Calculated properties

[r2SCAN] amorphous In-Ga-Zn oxide (In:Ga:Zn = 1:2:1), O atom (bonded to 1 In, 1 Ga and 2 Zn; 3.15 Å from the defect) at an O vacancy (charge 0; the missing O was bonded to 1 In and 2 Ga; nearest metals Ga at 1.5 Å, Ga at 1.8 Å, In at 2.9 Å, In at 2.9 Å and Zn at 3.2 Å) (remark: such values missed their lab check; a learned potential made the glass): nuclear quadrupole coupling constant C_Q of ¹⁷O = -2.26 MHz, quadrupolar asymmetry parameter ηQ = 0.71
[PBEsol on HSE06 geometries] MgO in Fm-3m, N on O's site next to Na on Mg's site, charge -1, spin 1/2, about C4v symmetry, nucleus: O with 6 Mg at 2.09 to 2.14 Å, 2.94 Å from the atom with the most spin, mean of 4 alike: ¹⁷O Fermi contact term = -3.40 MHz, A_dip(¹⁷O) (A∥ = A_iso + 2A_dip) = -4.14 MHz, e²qQ/h for ¹⁷O = -0.11 MHz, spin density integrated over the atom's Voronoi cell = 0.024 electrons
[detailed balance with unit sticking on r²SCAN+rVV10//rev-vdW-DF2] BH2OC(CH3)(CHC(CH3)(O)) on Ir(100) (remark: the same calculation in rev-vdW-DF2 missed its lab check on binding energies; a bond is so stretched that an adsorbate may be little more than its pieces; a lower, chelated state may have been missed; some starts fell apart, so it may be short-lived): log10 k_des(200 °C) in s⁻¹ = -12.7, log10 k_des(300 °C) in s⁻¹ = -7.2, log10 k_des(400 °C) in s⁻¹ = -3.3
[PBEsol] Al/Hf(0001) (single adatom) (remark: the same calculation in r2SCAN+rVV10 missed its lab check on metal adatoms): adatom binding energy relative to the free atom (negative = bound) = -3.797 eV
[r²SCAN+rVV10] MeOH adsorbed on bare amorphous Al2O3, intact molecule, surface coverage 0.90 nm^-2 (remark: one small patch, and a learned potential made the glass; at best metastable, as a reacted form is lower in r2SCAN+rVV10): surface distortion energy = 0.39 eV, E_def(adsorbate) = 0.05 eV, interaction energy of the deformed adsorbate and surface = -1.95 eV, non-local van der Waals contribution to the adsorption energy = -0.19 eV, zero-point energy change upon adsorption (ΔZPE) = 0.08 eV, maximum adsorbate vibrational wavenumber (harmonic approximation) = 3680 cm⁻¹
[HISS] interstitial H near the interface of GeO2 on Ge(110), 7.7 Å into the Ge from interface 1, bonded to 2 Ge at charge +1, bonded to 1 Ge at charge -1, Fermi level at the VBM of Ge, against H2 molecules (remark: one site in one model; its depth differs with its charge; not checked against measurements): defect formation energy in charge state -1 = 2.29 eV
[r²SCAN+rVV10] adsorbate-free Si(001)-(2x1), band of the bend of SiH bonded to B, C and two Si (the lower in wavenumber of 2 such; one mode per cell) at the reacting site after the step BH3(g) → BH2* + H* (at the two atoms of one dimer (bare Si and bare C)), slab model with a cell area of 2.4 nm² (remark: not checked against measurements; the product may have lower forms): IR intensity per cell with the field normal to the surface = 0.0 km/mol
[r²SCAN on HSE06 geometries] gallium nitride, Li–Ca defect pair (Li_Ga–Ca_Ga), charge -2, spin 1/2, about Cs symmetry, nucleus: Ga with 4 N at 1.94 to 1.96 Å, 3.35 Å from the atom with the most spin (remark: the isotropic part lacks core polarization; in a test radical the isotropic part was over 25% off the all-electron value): A_iso(⁶⁹Ga) = -7.43 MHz, b(⁶⁹Ga) (axial hf term, A∥ = a + 2b) = 0.51 MHz
[ωB97M-V/C-PCM//B3LYP-D4] Si–H cleavage reaction of SiH(OH)2-H with OH⁻ in water, 3 extra explicit H2O, [etchant] = 1 M, associative pathway (remark: this method missed its lab check): ΔG‡(25 °C, largest rise from reactants or any earlier minimum) = 44.2 kJ/mol, log10 of the Eyring rate constant per bond (s⁻¹) at 25 °C and 1 M etchant = 5.1
[ωB97M-V//ωB97X-D3(BJ)] gas-phase dissociation SnH(NMe2)⁺ → SnH + NMe2⁺ (rearranged) (remark: not checked against measurements): ΔE_diss(0 K) = 0.67 eV
[ωB97M-V//ωB97X-D3(BJ)] gas-phase dissociation Y(iPr)Cl2 → Y(iPr)Cl + Cl (remark: not checked against measurements): bond dissociation energy at 0 K = 5.45 eV
[HSE06] V_Ge near the SiO2/Si0.5Ge0.5(001) interface with Si0.5Ge0.5 coherently strained to Si, d_int = 4.9 Å in Si0.5Ge0.5 (interface #1), 1NN shell: 2 Ge, 2 Si (remark: one site in one model; the defect moves or rebonds away from this site; its rebonding leaves an atom further out short of a bond): total spin moment in charge state -2 = 0.00 μ_B, nearest Si–Si spacing across the vacancy for q = -2 = 2.38 Å
[LAK ΔSCF on r²SCAN geometries] amorphous mixed oxide of indium, gallium and zinc in the atomic proportions 3:2:1, In atom (with a share of the trapped electrons; neighbours O at 2.16, 2.19, 2.26 and 2.38 Å; nearest metal In at 3.12 Å; 3.23 Å from the defect) at interstitial H (charge -1; as a hydroxyl; nearest metals Ga at 2.5 Å, In at 2.6 Å, Zn at 2.6 Å, Zn at 3.0 Å and In at 3.1 Å) (remark: not checked against measurements; a learned potential made the glass; it may ionize in a larger cell; metals trap two of the electrons, and in HSE06 such forms are almost never as stable as charge +1; includes a lasting rearrangement of the glass; without the cell's charged background, about 0.2 eV higher per unit of positive charge): In 3d chemical shift in binding energy, referenced to the average of all In sites in the defect-free film = -0.45 eV
[r2SCAN] diamond (carbon), C–Sn defect pair (C_i–Sn_C), charge +1, Cs symmetry, local vibrational mode: the 2nd highest of 4 found about its light atoms (remark: the defect has a further local mode, which wasn't calculated): KE(defect C)/KE(mode) = 0.50, modal kinetic energy fraction (one C at 1.37 Å from the defect C) = 0.19, modal kinetic energy fraction (one C at 1.31 Å from the defect C) = 0.18, modal kinetic energy fraction (one C at 1.34 Å from the defect C) = 0.11, angle between ⟨111⟩ and the displacement of the defect C atom = 11 degrees
[r2SCAN] amorphous Zr2Al2O7 with one added W atom, charge state q = 0, lowest-energy site per supercell, averaged over supercells (remark: not checked against measurements; a learned potential made the glass; an electronic state is unsure): E_sol (ref. bulk W) = 4.42 eV, incorporation energy relative to an isolated W atom = -3.50 eV
[r²SCAN-D4//ωB97X-D3(BJ)] an intermediate of the gas-phase ligand exchange Co(EtCp)2 + AlH3 → CoH(EtCp) + AlH2(EtCp), doublet, with both the old and the new bonds (remark: not checked against measurements): H − H(separated reactants) at 298 K = -75.9 kJ/mol
[r²SCAN+rVV10//rev-vdW-DF2] reaction WCl6(g) + 3/2 CH3OH(g) → W(s) + 3/2 CO(g) + 6 HCl(g) (remark: this method missed its lab check, putting depositions too far uphill): ZPE-uncorrected reaction energy (electronic energies only) = 3.84 eV, Gibbs reaction energy at 200 °C, all gases at 1 bar each = -0.17 eV, Gibbs reaction energy at 300 °C, all gases at 1 bar each = -0.87 eV, Gibbs reaction energy at 400 °C, all gases at 1 bar each = -1.57 eV
[r2SCAN] Mg-Ti co-doped h-BN-like GaN (16.7% Mg, 16.7% Ti of cation sites), constrained to be planar, wz (0001) in-plane lattice, ε∥ = -2%, 1 SQS, Ga32Mg8Ti8N48 (remark: not checked against measurements): ΔE vs. wurtzite film = 490.0 meV per formula unit
[RPBE//rev-vdW-DF2] bond-breaking step HCHO* → HCO* + hydrogen adatom on rhodium (111) with a preadsorbed PF3 density of 3.0 nm⁻², periodic surface cell of 1.01 square nanometres (remark: not checked against measurements): reaction energy with each species adsorbed separately = -0.44 eV
[transition-state theory on HSE06-D3(BJ)//r²SCAN+rVV10 with a CCSD(T) cluster correction] β-Si3N4(0001) with 6.0 NH2 and 6.0 NH per nm², reaction N-H* + GeMe4 → N-GeMe3* + CH4 (first ligand exchange), 1.50 nm² cell (remark: r2SCAN+rVV10 missed its lab check on barriers): log10 of the rate constant (s⁻¹) for reaction from the adsorbed state at 100 °C = -21.9, log10 of the rate constant (s⁻¹) for reaction from the adsorbed state at 200 °C = -14.7, log10 of the rate constant (s⁻¹) for reaction from the adsorbed state at 300 °C = -10.0, log10 of the rate constant (s⁻¹) for reaction from the adsorbed state at 400 °C = -6.8
[r²SCAN+rVV10] zb-GaN:Mg,Ta with Mg on 4.17% and Ta on 2.08% of cation sites, σ = 0, single SQS configuration, Ga45Mg2TaN48: Ga effective coordination number = 4.0, average bond length of Ga = 1.945 Å, Ta effective coordination number = 4.0, average bond length of Ta = 1.944 Å, Mg effective coordination number = 4.0, average bond length of Mg = 2.033 Å
[HSE06 on r²SCAN geometries] amorphous In-Zn oxide (In:Zn = 2:1), O atom (bonded to 3 In and 1 Zn; 2.82 Å from the defect) at interstitial H (charge -1; as H on metal; nearest metals In at 1.8 Å, In at 1.9 Å, In at 3.0 Å, In at 3.4 Å and Zn at 3.7 Å) (remark: such values missed their lab check; a learned potential made the glass; usually not the lowest form at this charge; includes a lasting rearrangement of the glass): nuclear quadrupole coupling constant C_Q of ¹⁷O = 2.39 MHz
[PBEsol on rescaled r²SCAN geometries] HfSi2 in Cmcm, free-standing 1.3 nm diameter [001] nanowire, 30 atoms per repeat, as Hf10Si20 (remark: not checked against measurements): excess energy with respect to bulk at 0 K = 0.624 eV/atom, excess energy per unit nominal surface area at 0 K = 2.04 J/m2
[PBEsol on r²SCAN geometries] an extra Co atom in amorphous SiO2 of ordinary density, built by bond switching, mean over cells' lowest sites (remark: not checked against measurements; the glass is a bond-switching model): (2+/+) level relative to the valence band maximum = 1.38 eV, (+/0) level relative to the valence band maximum = 3.13 eV, (0/-) level relative to the valence band maximum = 4.76 eV
[RPBE on rescaled r²SCAN geometries] zirconium nitride in Fm-3m, #225, isolated [110] wire in vacuum, 1.07 nm in diameter,, 24-atom Zr12N12 repeat unit (remark: not checked against measurements): excess energy with respect to bulk at 0 K = 0.578 eV/atom, excess energy per unit nominal surface area at 0 K = 2.02 J/m2
[RPBE] Si3≡Si• dangling bond near the HfO2/Si(001) interface, 0.7 Å into the Si from interface 2, the lower (001) face of Si against HfO2, total charge 0, reaction: among the atoms of Si-H + HCl, a step that breaks Si-H, O-H and Hf-Cl and forms Si-Cl, Hf-Cl, Hf-H and H-H (remark: one path at one site in one model; a more direct path may be much lower; not checked against measurements): transition-state energy relative to the isolated neutral passivated site and gas-phase HCl = 1.98 eV
[one-shot HSE06 on r²SCAN+rVV10 orbitals and geometries] a free-standing (0001) film of 7 cation layers cut from wurtzite (P63mc) AlN, 2×2 cell, with 3 × (OH⁻ added on the positive face and H⁺ added on the negative face), doped with 1 Y for Al per 33 Å² cell, dopants in the outermost cation layer at the polarization's positive face (remark: not checked against measurements; includes a lasting rearrangement of the host): solution energy (taking up rock-salt YN and giving off wurtzite AlN) = -1.157 eV per Y
[a mean-field microkinetic model on RPBE//rev-vdW-DF2 (worse than guessing on published processes)] thermal ALD of Co on Co(0001) using Co(CO)3(NO) and N2O, doses: 10 Pa for 2 s then 100 Pa for 10 s, with 5 s purges (remark: this model missed its lab check; the model has no sink for the precursor's carbon, so any that stays limits growth; no sign that the precursor is stable): ALD window upper limit (scan range 50–400 °C) = 150 °C
[RPBE//rev-vdW-DF2] Ru(C6H6)(chd)* → Ru(cyclo[CCHCHCHCHCH])(chd)* + H* step on the (0001) facet of Ru with a preadsorbed CO layer of 7.5 per nm², 1.59 nm² cell, chd: 1,3-cyclohexadiene (remark: an adsorbate's ring lies on the surface, and has nearly left its metal): activation barrier for the back reaction starting from separately adsorbed products = 1.03 eV
[ωB97M-V//ωB97X-D3(BJ)] gas-phase dissociative electron attachment e⁻ + Hf(NMe2)3(SMe) → Hf(NMe2)3⁻ + SMe (remark: not checked against measurements): Eth (thermochemical, 0 K) = 4.03 eV
[PBEsol on HSE06 geometries] gallium arsenide, Ga–Ga defect pair (Ga_As–Ga_As), charge +1, spin 1/2, about Cs symmetry, nucleus: As with 4 Ga at 2.45 to 2.47 Å, 3.39 Å from the atom with the most spin, mean of 2 alike (remark: the ground state is unsure): quadrupole coupling constant e²qQ/h of ⁷⁵As = 42.9 MHz, spin density integrated over the atom's Voronoi cell = 0.051 electrons
[r2SCAN] wurtzite ZnO with Li on 25% of the cation sites and Al on 25% of the cation sites, stress-free, one quasi-random Zn24Li12Al12O48 cell, lowest unconstrained path found for polarization reversal in 48 formula units (remark: not checked against measurements): ΔEsw (switching barrier) = 34.1 meV per formula unit